Calculated properties

[DFT-r2SCAN] barium bismuth niobate (102) in I4/mmm, top layer NbO3, then Bi, from the bulk band edges: IP = 4.65 eV
[r2SCAN+rVV10] GeTe in Pnma, (100) surface, ending in Ge over Te, from the bulk band edges: IP = 4.41 eV
[DFT-HSE06] BaVO2(AsO4) in P21/c, (001) surface, ending in O over BaV, from the bulk band edges: IP = 8.31 eV
[DFT-r2SCAN] Pt3V2S8 in Pbam, (110) surface, ending in Pt over S, S and V, from the bulk band edges: IP = 5.49 eV
[r2SCAN+rVV10] CsGdS2 (0001) in R-3m, top layer half a plane of Cs, then S, from the bulk band edges: IP = 1.98 eV
[DFT-r2SCAN] Ni2W(CN)8 (101) in I4/mcm, top layer C, then C (out of CN), N (out of CN) and N, from the bulk band edges: IP = 5.10 eV
[DFT-HSE06] MgGa2V3O8 (100) in C2/m, top layer Ga, then V2O4, from the bulk band edges: IP = 4.78 eV
[DFT-HSE06] Y2SiO4(CO3) in P-1, (010) face, top layer O (out of OC), then C (out of OC) and O, from the bulk band edges: IP = 8.84 eV
[DFT-r2SCAN] Cu2AlBSe4 in I-4, (102) surface, ending in Se over Cu2AlBSe2, from the bulk band edges: IP = 5.31 eV
[DFT-HSE06] Ag3Sn2Ge3P6 in I-43m, (110) surface, ending in 2 Ag over Ge2P3, from the bulk band edges: IP = 4.75 eV
[DFT-r2SCAN] Lu5Ru2O12 (001) in C2/m, top layer half a plane of Ru, then 2 O, from the bulk band edges: IP = 5.82 eV
[DFT-HSE06] C24H32CuN4O6 (011) in P-1, top layer 2 H (out of C2H3), then O, H (out of 3 H), 2 H (out of 3 H), 2 H, C, N, C2H (out of C2H3) and 2 C, from the bulk band edges: IP = 5.58 eV
[DFT-HSE06] HgCdSe2 in Pmn21, (010) surface, ending in half a plane of HgSe over HgSe, from the bulk band edges: IP = 5.93 eV
[DFT-HSE06] Sr2FeO3F (001) in P4/nmm, top layer F, then Sr, from the bulk band edges: IP = 4.60 eV
[DFT-r2SCAN] Sr2VO4Cl in Pbcm, (011) surface, ending in O over Cl, from the bulk band edges: IP = 6.97 eV
[DFT-HSE06] CdZnSe2 (001) in Pnma, top layer Se, then Cd, from the bulk band edges: IP = 5.97 eV
[r2SCAN+rVV10] Cs2PdI2Br4 (100) in I4/mmm, top layer 2 Br, then Cs2PdI2, from the bulk band edges: IP = 6.52 eV
[DFT-r2SCAN] LiEu4(CN2)3I3 (11-21) in P6_3/mmc, top layer N, then Eu2I, from the bulk band edges: IP = 2.33 eV
[r2SCAN+U] NbVF6 (110) in P-1, top layer F, then F and F, from the bulk band edges: IP = 4.70 eV
[DFT-r2SCAN] Ba8In8O19 (110) in Cm, top layer Ba, then O and In2O3, from the bulk band edges: IP = 3.82 eV
[DFT-HSE06] Cu2Ga2SeS3 (20-1) in C2, top layer S, then Ga, from the bulk band edges: IP = 5.95 eV
[r2SCAN+rVV10] Sr5Ge2P6 (010) in Pbam, top layer Sr, then P, from the bulk band edges: IP = 2.08 eV
[DFT-r2SCAN] Cu3Sn(PO4)4 (101) in Pm, top layer 2 O, then O, from the bulk band edges: IP = 7.81 eV
[DFT-HSE06] Mg5CrS6 (10-1) in C2/m, top layer S, then Mg5CrS4, from the bulk band edges: IP = 4.33 eV